Ti$_4$SnC$_2$Se (space group P$\bar{6}$m2) was studied in PBEsol, where its density of states within about 0.2 eV of the Fermi level equals 0.434 states/eV per atom. Within MS1, CdNbF$_6$ (space group Fm$\bar{3}$m) (remark: doubtful: the average over energy may be far from the value at the Fermi level itself, and can even change the other way) is found to have a density of states within about 0.2 eV of the Fermi level of 1.968 states/eV per atom. Ti$_3$Se$_2$Te$_4$ (space group P$\bar{3}$m1) was studied in r2SCAN+D3(BJ), where its density of states within about 0.2 eV of the Fermi level equals 0.406 states/eV per atom, its shear modulus (Hill average) equals 22.90 GPa, its Young's modulus (Hill average) equals 55.96 GPa, its elastic constant C11 equals 94.98 GPa, its elastic constant C12 equals 22.16 GPa and its elastic constant C13 equals 15.33 GPa. TaCoNiTi (space group F$\bar{4}$3m) was studied in r2SCAN, where its density of states within about 0.2 eV of the Fermi level equals 0.838 states/eV per atom, its mean Fermi velocity equals 2.070 10⁵ m/s, its spin polarisation near the Fermi level equals -16.89 %, its Young's modulus (Hill average) equals 200.4 GPa, its largest spin moment on one atom equals 1.678 μB and its Poisson's ratio (Hill average) equals 0.320. Within LDA, MoCu$_5$ (space group Cmmm) (lattice parameters set to MoIr$_5$ values) is found to have a density of states within about 0.2 eV of the Fermi level of 1.140 states/eV per atom. Within r2SCAN, HfTaC$_2$ (space group R$\bar{3}$m) ((10$\bar{1}$0)-plane biaxial strain: -1%) is found to have a density of states within about 0.2 eV of the Fermi level of 0.261 states/eV per atom, a mean Fermi velocity of 7.868 10⁵ m/s, an energy relative to the unstrained cell of 4.962 meV/atom and a mean in-plane stress, positive in tension of -6.788 GPa. ordered Hf$_{0.5}$Ti$_{0.5}$Zr$_2$Si$_2$ (space group P4/m) ((001)-plane biaxial strain: +2%) was studied in r2SCAN+SOC, where its density of states within about 0.2 eV of the Fermi level equals 0.827 states/eV per atom, its energy relative to the unstrained cell equals 11.51 meV/atom and its mean in-plane stress, positive in tension equals 4.728 GPa. NbRuCu (space group I4mm) was studied in r2SCAN+rVV10, where its density of states within about 0.2 eV of the Fermi level equals 0.637 states/eV per atom and its mean Fermi velocity equals 2.075 10⁵ m/s. CoPtNiSi3 (space group #25) was studied in LDA, where its density of states within about 0.2 eV of the Fermi level equals 0.548 states/eV per atom. Within TM, Mn$_3$Cu$_2$Zn$_3$ (space group Immm) is found to have a density of states within about 0.2 eV of the Fermi level of 0.686 states/eV per atom, a spin polarisation near the Fermi level of -48.74 % and a largest spin moment on one atom of 3.517 μB. TiNiSi$_3$ (space group Cmmm) was studied in r2SCAN+rVV10, where its density of states within about 0.2 eV of the Fermi level equals 0.259 states/eV per atom. Within optB88-vdW, Sc$_4$HfCd$_5$ (space group P4/mmm) is found to have a density of states within about 0.2 eV of the Fermi level of 1.111 states/eV per atom.